Computed values

thermal ALD of Mo on Mo(110) from Mo(CO)6, then HCHO, doses: 10 Pa for 2 s then 100 Pa for 10 s, with 5 s purges by a mean-field microkinetic model on rev-vdW-DF2 (worse than guessing on published processes) (remark: this model missed its lab check; the model has no sink for the precursor's carbon, so any that stays limits growth; saturation is unsure, as dense layers rebuild the surface; unlimited, CVD-like growth from an endless supply of gas, with solid C favoured) => net number of Mo atoms deposited per unit area per cycle at 400 °C 2000 atoms/nm²